| formula | system | theory | remark | result |
|---|---|---|---|---|
| Al(hfac)* to Al* + hfac* on rhodium(100) | hfac: hexafluoroacetylacetonate | harmonic transition-state theory on RPBE//rev-vdW-DF2 | a lower path, on which other bonds change too, may exist | log10 kf(200 °C) in s⁻¹ -0.4; log10 kf(300 °C) in s⁻¹ 2.0; log10 kf(400 °C) in s⁻¹ 3.7; log10 of the reverse rate coefficient in s⁻¹ per surface site at 300 °C, for unit coverages of the reacting species 4.7 |
| the reaction N2H4* → 2 NH2* on Ir(111) precovered with 1.9 hfac per nm² | 1.61 nm² cell, hfac: hexafluoroacetylacetonate | harmonic transition-state theory on RPBE//rev-vdW-DF2 | the barrier may be too low, as DFT didn't follow the whole path | log10 kf(200 °C) in s⁻¹ 10.2; log10 kf(300 °C) in s⁻¹ 10.8; log10 kf(400 °C) in s⁻¹ 11.2 |
| the reaction HCHO* → HCO* + H* on Ru(0001) precovered with 3.1 Me-amd per nm² | 1.59 nm² cell, Me-amd: N,N'-dimethylacetamidinate | harmonic transition-state theory on optB88-vdW//rev-vdW-DF2 | the same calculation in rev-vdW-DF2 missed its lab check on clean surfaces' barriers | log10 kf(200 °C) in s⁻¹ 12.8; log10 kf(300 °C) in s⁻¹ 12.9; log10 kf(400 °C) in s⁻¹ 12.9 |